DFT results

1. otherwise hydrogen-covered GaN(000-1) surface, reaction CH3* + H* → CH4(g) (recombinative desorption) at two neighbouring top atoms (N-CH3 and N-H), 3/4 ML H, 1.05 nm² supercell: HSE06-D3(BJ)//r2SCAN+rVV10 (remark: not checked against measurements) reaction energy (to the separated products) 4.06 eV
2. the reaction CHNH2* → NH2* + CH* on Ir(111) precovered with 9.7 F per nm², 1.03 nm² cell: r2SCAN+rVV10//rev-vdW-DF2 (remark: not checked against measurements) reaction energy (each species adsorbed separately) 0.35 eV
3. amorphous TiO2 with 4.1 OH per nm², reaction [C4H9S]* + Ru(tmm)(CO)3 → [C4H9S]Ru(tmm)(CO)2* + CO (Ru(tmm)(CO)3 = tricarbonyl(trimethylenemethane)ruthenium) at a full inhibitor layer of butanethiol (bound by BuSH + OH* → C4H9S* + H2O; 2.7 per nm²), less one molecule per cell,, 1.46 nm² cell: r2SCAN+rVV10 (remark: not checked against measurements; one patch of a glass that a learned potential made) reaction energy (from the separated reactants to the adsorbed products) 0.01 eV, reaction energy (from the separated reactants to the separated products) 0.20 eV
4. Si(100)(2×1)-H, one H atop each dimer atom, etch step (*Si)2SiCl2 → the surface without it + SiCl2(g) (SiCl2 leaving; once the site has reacted with 1 HCl), simulation cell with a 1.18 nm² cross-section parallel to the surface: HSE06-D3(BJ)//r2SCAN+rVV10 (remark: not checked against measurements) reaction energy (to the adsorbed products, before desorption) 3.14 eV